DFT results

Calculations on the aqueous cleavage of the Sn-O bond of Sn(OH)3-OZn(OH)(H2O)2 (a cluster model of an oxide of In, Ga, Zn or Sn, such as IGZO or ITO) by OH⁻ (3 further explicit waters, etchant at 1 mol/L, hydrolysis) with ωB97M-V/SMD//B3LYP-D4 (remark: this method missed its lab check; the change with temperature is unreliable; the metal has fewer neighbors than in many solids, so may react far more easily than its film; the metal may hold too few waters; ωB97M-V's barriers on metals are below measured ones; forms with a further bridge, which can be much lower, were left out) yield a ΔG‡(80 °C, largest rise from reactants or any earlier minimum) of 55.5 kJ/mol and a log10(k_Eyring/s⁻¹) per bond at 80 °C with 1 mol/L etchant of 4.7.
With ωB97M-V/SMD//B3LYP-D4, we obtain for the aqueous GeH₂(OH)-SGeH₃ + HF reaction (Ge–S cleavage, GeS₂ cluster model) (3 further explicit waters, etchant at 1 mol/L, associative path) (remark: this method missed its lab check; the change with temperature is unreliable) a ΔG‡(80 °C, largest rise from reactants or any earlier minimum) of 81.4 kJ/mol and a log10(k_Eyring/s⁻¹) per bond at 80 °C with 1 mol/L etchant of 0.8.
Calculations on the aqueous cleavage of the Si-O bond of SiF3-OGe(OH)3 (a cluster model of SiGe's oxide) by HF with H3O⁺ (3 further explicit waters, etchant at 1 mol/L, its parts already together, associative path) with ωB97M-V/SMD//B3LYP-D4 (remark: this method missed its lab check; the change with temperature is unreliable) yield a ΔG‡(80 °C, largest rise from reactants or any earlier minimum) of 50.0 kJ/mol and a log10 k (Eyring, per bond, k in s⁻¹, 80 °C, 1 M preassociated etchant) of 5.5.
Calculations on the aqueous GeH₂(OH)-SGeH₃ + HCl reaction (Ge–S cleavage, GeS₂ cluster model) (3 further explicit waters, etchant at 1 mol/L, its parts already together, direct path with no adduct) with ωB97M-V/SMD//B3LYP-D4 (remark: this method missed its lab check; the change with temperature is unreliable) yield a ΔG‡(80 °C, largest rise from reactants or any earlier minimum) of 69.6 kJ/mol and a log10 k (Eyring, per bond, k in s⁻¹, 80 °C, 1 M preassociated etchant) of 2.6.